Computed values

grain boundary diffusion of F in bcc W along the Σ3(112)[1-10] symmetric tilt boundary | RPBE (remark: the same calculation in r2SCAN missed its lab check) | migration barrier of the interstitial F (along [1-10]): 0.95 eV | migration barrier of the interstitial F (along [11-1]): 0.78 eV